Al2TeSe (R3m) was studied in HSE06@PBE, where its computed direct gap E_g,dir equals 2.001 eV.